Calculated properties

| crystal | system | method | intensity-weighted average harmonic wavenumber [cm-1] |
|---|---|---|---|
| Si(100)-(2×1), with one OH and one H on each dimer, and every OH on the same side of the row | band of the bend of OH bonded to Si (3 modes per cell) at the reacting site before the step O-H* + HfCl4 → O-HfCl3* + HCl, 1.2 nm² cell | PBEsol | 874 |